Computed values

monoclinic K3NbO2SSe (space group Cm)
functional: HSE
theoretical band gap: 4.0 eV

tetragonal Al2CuNi(110) surface (space group P4/mmm), 8.2-Å-thick slab
functional: LDA (VWN)
remark: doubtful: it includes the strain energy of another functional's geometry
E_surf: 1.6 J m-2

rhombohedral HgS2SeZn2(11-20) surface (space group R3m), 7.9-Å-thick slab
functional: LDA
ionization energy: 5.9 eV

rhombohedral N8Sc5Ti3 (space group R-3m), substitutional Ta on the Sc site (TaSc) (site 3 of 3), 1 of 10 replaced
functional: GGA-PBEsol
mean density of states in a window of roughly ±0.4 eV centred on E_F: 0.281 states/eV per atom

SrCuO6I (space group P312), neutral O interstitial, 27-atom cell
functional: r2SCAN+D3(BJ)-ATM
total spin magnetic moment of the cell: 6 μ_B
maximum spin magnetic moment on a single atom: 1.021 μ_B

rhombohedral CaLa2O6Rh (space group R-3)
functional: TM
mean density of states in a window of roughly ±0.4 eV centred on E_F: 0.418 states/eV per atom
spin polarisation near the Fermi level: -60.09 %
maximum spin magnetic moment on a single atom: 0.605 μ_B

orthorhombic FeNi5Pt2 (space group Cmmm), neutral Fe vacancy (VFe), 32-atom supercell
functional: r²SCAN
mean density of states in a window of roughly ±0.4 eV centred on E_F: 0.946 states/eV per atom
spin polarisation near the Fermi level: -65.30 %
total spin magnetic moment of the cell: 28.12 μ_B
maximum spin magnetic moment on a single atom: 3.243 μ_B

Pd2NiTe4 (space group C2/m)
functional: r²SCAN
closest atom–atom distance: 2.642 Å

Ca4Pt3 (space group R-3m), neutral Ca vacancy (5-fold site), 28-atom cell
functional: HSEsol
mean density of states in a window of roughly ±0.4 eV centred on E_F: 0.278 states/eV per atom

monoclinic Al3As4GaIn2N2 (space group Cm)
functional: r²SCAN
average volume per atom: 20 A^3/atom

rhombohedral AgF6K (space group R-3m)
functional: SevenNet-l3i5+D3(BJ) (machine-learned potential)
C44: 6.31 GPa
Hill-averaged Poisson ratio: 0.353
polycrystalline P-wave velocity: 3.236 km s⁻¹
S-wave velocity of the polycrystalline material: 1.541 km s⁻¹
Θ_D (elastic): 209.2 K

orthorhombic ordered ZrI0.5Br2.5 (space group Amm2), neutral I-on-Br antisite (IBr) (site 2 of 3), 32-atom supercell
functional: HSE06+D3(BJ)
theoretical width of the largest electronic gap close to E_F: 1.056 eV
theoretical energy of the lowest unoccupied state relative to the highest occupied state: 0.842 eV

Ruddlesden-Popper Ba2O4Zr, substitutional Ca on the Zr site (CaZr), 1 of 5 replaced
functional: r2SCAN+rVV10
substitutional energy: 7.4 eV

tetragonal Au8Ti (space group I4/mmm), neutral Au vacancy (VAu) (next to 10 Au and 2 Ti), 27-atom supercell
functional: r2SCAN+SOC
mean density of states in a window of roughly ±0.4 eV centred on E_F: 0.654 states/eV per atom

orthorhombic Al4La2MgZn3 (space group C222), substitutional Sn on the Al site (SnAl) (site 1 of 3), 1 of 12 replaced
functional: r²SCAN
a-axis length: 6.143 Å
b-axis lattice constant: 6.150 Å
c: 11.14 Å
doped-site bond distance d_avg, averaged over the 4 nearest neighbours: 2.722 Å
volume change per atom: 1.234 %

Mn7As4 (space group P-6m2)
functional: r²SCAN
remark: doubtful
mean density of states in a window of roughly ±0.4 eV centred on E_F: 0.564 states/eV per atom